DFT results

Q: What does PBEsol give for InAl3P3Sb (Pmm2) (remark: doubtful)?
A: The hole mass (harmonic mean over directions) is 0.252 m_e.